Simulation summary

When the reaction O-H* + Ru(tmm)(CO)3 → O-Ru(CO)3(tmm·H)* (Ru(tmm)(CO)3 = tricarbonyl(trimethylenemethane)ruthenium) on a-Ta₂O₅ with an OH site density of 4.7 sites/nm² (1.27 nm² cell) is calculated with ωB97M-V//r2SCAN+rVV10 (remark: not checked against measurements; one patch of a glass that a learned potential made; the slab has a lower form), the E(adsorbed products) − E(separated reactants) is -0.98 eV. We ran r2SCAN+rVV10 on In_4 cluster on the bare (0001) surface of θ-TaN with Ta as the outermost layer (unreacted with the surface) (remark: this method missed its lab check; a larger cell may hold a lower, longer shape; the program warned about an electronic state; the slab's magnetism may be an artefact) and found that its energy of the heaped or upright form less the flat-lying form is 1.64 eV. We ran DD-PBE0 on r2SCAN geometries on an extra Cu atom in amorphous MgAl2O4 (mean over cells' lowest sites) (remark: not checked against measurements; a learned potential made the glass) and found that its (2+/+) thermodynamic transition level above the valence band edge is 2.79 eV and its (+/-) thermodynamic transition level above the valence band edge is 5.55 eV. When vacancy-compensated Al-doped HfO₂ (monoclinic, P21/c) with 18.8% Al on cation sites and 4.69% vacancies on O sites (stress-free, one quasi-random Hf26Al6O61 cell) is calculated with DFT (LDA) (remark: not checked against measurements; the polar phase is strongly distorted), the energy relative to the polar orthorhombic Pca2_1 phase is -82.2 meV per formula unit.